r2SCAN+rVV10 gives K2PdHg2Cl8 (space group C2/m) an average K-site bond length (10 nearest neighbors) of 3.343 Å.